DFT results

Nb8V3N12 [R-3m] / r²SCAN / largest atom-resolved magnetic moment: 1.05 μ_B / μ_0M_s: 0.15 T / abs((N_↑ − N_↓)/(N_↑ + N_↓)) at EF: 81 % / magnetic energy difference ΔE = E_other − EFM (lowest-energy other order): 20 meV per magnetic atom
cubic ScZnIn(310) surface [F-43m, #216] / r²SCAN / surface energy: 1.4 J m-2
orthorhombic Li4Tc2ON4 [Pmma, #51] / HSE / theoretical minimum vertical gap between the valence and conduction bands: 2.35 eV / D_calc: 4.64 g/cm³ / ΔE vs. competing phases: 83 meV/atom
monoclinic Ti2ReO6 [P21/c, #14] / r2SCAN+U / D_calc: 6.58 g/cm³
monoclinic Ni6FeO7 [C2/c, #15] / r2SCAN+U / largest altermagnetic splitting between spin-up and spin-down bands: 0.96 eV / mean altermagnetic band splitting: 0.329 eV / energy of the lowest non-altermagnetic order relative to the lowest altermagnetic order: 2.8 meV per magnetic atom
InGaO2 [Pbca] / r²SCAN / E_form: -1.5 eV/atom
orthorhombic TbFe4Si2 [Pnnm, #58] / r²SCAN / D_calc: 7.30 g/cm³ / ΔE vs. competing phases: 31 meV/atom / DOS at the Fermi level: 0.44 per eV per atom
CeCoPN [P4/nmm] / r2SCAN+rVV10 / volume per atom: 15 Å³ per atom